DFT results

We ran r2SCAN meta-GGA on an O atom (bonded to 1 In and 2 Ga at 1.86 to 2.32 Å) in amorphous In-Ga oxide (In:Ga = 1:2) (defect-free, quenched sample 7) (remark: such values missed their lab check; a learned potential made the glass; the sign means little, as η is near 1) and found that its quadrupole coupling C_Q of ¹⁷O is -4.12 MHz and its field-gradient asymmetry η is 0.93.